Simulation summary

crystal & symmetry & case & functional & remark & result \\
\hline
scheelite-type lutetium orthovanadate & - & at p = 10 GPa & DFT (PBEsol) & - & lowest optical phonon at the zone centre (negative if imaginary) 119.3 cm⁻¹ \\
ordered ScAl0.25Ga0.75 & Cm, #8 & - & r2SCAN meta-GGA & - & lowest optical phonon at the zone centre (negative if imaginary) 29.29 cm⁻¹ \\
zirconium molybdate & C2/c, #15 & uniaxial strain ε = +2% along [100] & DFT (PBEsol) & - & lowest optical phonon at the zone centre (negative if imaginary) 60.62 cm⁻¹; mean electronic relative permittivity 5.026; long-wavelength refractive index (mean over directions) 2.242 \\
tungsten diarsenide & C2/m, #12 & +0.5% (001) biaxial strain & r2SCAN meta-GGA & - & lowest optical phonon at the zone centre (negative if imaginary) 118.5 cm⁻¹ \\
Ti3Sn & Pm-3m & +1.6% biaxial strain in the (001) plane & DFT (PBEsol) & - & lowest optical phonon at the zone centre (negative if imaginary) 154.0 cm⁻¹ \\
ordered Hf0.6Zr0.4S1.2Se0.8 & P3m1, #156 & - & HSE06+D3(BJ) & - & lowest optical phonon at the zone centre (negative if imaginary) 16.67 cm⁻¹ \\
FrLi3S2 & P-3m1, #164 & - & r2SCAN meta-GGA & - & lowest optical phonon at the zone centre (negative if imaginary) -40.64 cm⁻¹; mean electronic relative permittivity 2.780; long-wavelength refractive index (mean over directions) 1.667; birefringence (extraordinary less ordinary index) -0.047 \\
VFe2ZnN & P4/mmm, #123 & - & MACE-MPA-0 (machine-learned potential) & not the ground state & lowest optical phonon at the zone centre (negative if imaginary) 87.78 cm⁻¹ \\
calcium peroxide & Cmcm, #63 & same cell size and shape as SrO2 & r2SCAN meta-GGA & - & lowest optical phonon at the zone centre (negative if imaginary) 74.23 cm⁻¹ \\
FrIrF6 & R-3, #148 & - & r2SCAN meta-GGA & - & lowest optical phonon at the zone centre (negative if imaginary) -142.1 cm⁻¹ \\
HgCd2Zn3Te6 & P3m1, #156 & - & HISS+SOC & - & lowest optical phonon at the zone centre (negative if imaginary) 20.37 cm⁻¹ \\
Li3NbSe2Te2 & Cmm2 & - & HISS & - & lowest optical phonon at the zone centre (negative if imaginary) 40.98 cm⁻¹ \\
Au3Sn2Pb & R32, #155 & - & DFT (PBEsol) & - & lowest optical phonon at the zone centre (negative if imaginary) 33.23 cm⁻¹ \\
ordered In0.5Ga0.5Te & I4/mcm, #140 & -1.5% strain along [100], no Poisson relaxation & MACE-MPA-0 (machine-learned potential) & - & lowest optical phonon at the zone centre (negative if imaginary) -29.74 cm⁻¹ \\
MgPd2Cu & Fm-3m, #225 & - & HSE06 hybrid DFT & - & lowest optical phonon at the zone centre (negative if imaginary) 141.7 cm⁻¹ \\
Ge3SeTe2 & P3m1 & +2.4% biaxial strain in the (0001) plane & r2SCAN meta-GGA & - & lowest optical phonon at the zone centre (negative if imaginary) 45.88 cm⁻¹ \\
BaLaSc2O6 & Fm-3m & - & DFT (PBEsol) & - & lowest optical phonon at the zone centre (negative if imaginary) -218.4 cm⁻¹ \\
delafossite PdCoO2 & R-3m & +0.75% uniaxial strain along [1-100] & HSE06 hybrid DFT & - & lowest optical phonon at the zone centre (negative if imaginary) 171.7 cm⁻¹ \\
PdAu2Sn4 & R-3m & +2% uniaxial strain along [0001] & PET-MAD-S 1.6 (machine-learned potential) & - & lowest optical phonon at the zone centre (negative if imaginary) 29.92 cm⁻¹ \\
NiAuSn4 & P4/mmm, #123 & - & SevenNet-l3i5 (machine-learned potential) & - & lowest optical phonon at the zone centre (negative if imaginary) 24.11 cm⁻¹ \\
ordered Sc0.5In0.5WN3 & Pm, #6 & -3% (100) biaxial strain & HSE06 hybrid DFT & - & lowest optical phonon at the zone centre (negative if imaginary) 60.82 cm⁻¹ \\
Heusler TaCo2Al & - & -2.25% biaxial strain in (001), no Poisson relaxation & DFT (PBEsol) & - & lowest optical phonon at the zone centre (negative if imaginary) 213.7 cm⁻¹ \\
Cs2KZrOH5 & I4mm, #107 & uniaxial strain ε = -1% along [100] & r2SCAN meta-GGA & - & lowest optical phonon at the zone centre (negative if imaginary) 57.05 cm⁻¹; mean electronic relative permittivity 3.003; long-wavelength refractive index (mean over directions) 1.733 \\
ordered Ti0.5Zr0.5MoSi & I4mm, #107 & same cell size and shape as TiZrTa2Si2 & r2SCAN meta-GGA & - & lowest optical phonon at the zone centre (negative if imaginary) 133.1 cm⁻¹ \\
Ca2AgIn & Fm-3m, #225 & - & HSE12s & - & lowest optical phonon at the zone centre (negative if imaginary) 50.90 cm⁻¹ \\
LaYS2 & P4/mmm, #123 & - & SOGGA11 & - & lowest optical phonon at the zone centre (negative if imaginary) 86.02 cm⁻¹ \\
ordered Hg0.75Zn0.25Se & I-42m, #121 & - & SevenNet-0 (machine-learned potential) & - & lowest optical phonon at the zone centre (negative if imaginary) 20.64 cm⁻¹ \\
Ba2AgAuO4 & C2/m, #12 & under +1.12% shear between [100] and [001] & PET-OMAD-S (machine-learned potential) & - & lowest optical phonon at the zone centre (negative if imaginary) 31.06 cm⁻¹ \\
YNi3Cu2 & P6/mmm, #191 & +1.5% biaxial strain in (0001), no Poisson relaxation & HSE06 hybrid DFT & - & lowest optical phonon at the zone centre (negative if imaginary) 39.53 cm⁻¹ \\
MoMn2Al & Fm-3m, #225 & -4.5% (001) biaxial strain & DFT (PBEsol) & - & lowest optical phonon at the zone centre (negative if imaginary) 200.5 cm⁻¹ \\
LaAu5F8 & I-4m2, #119 & same cell size and shape as LaAg5F8 & PET-MAD-S 1.6 (machine-learned potential) & - & lowest optical phonon at the zone centre (negative if imaginary) -130.7 cm⁻¹ \\
Ga5P2Sb3 & I-4m2 & on the lattice of Al5P2Sb3 & DFT (PBEsol) & - & lowest optical phonon at the zone centre (negative if imaginary) 46.06 cm⁻¹ \\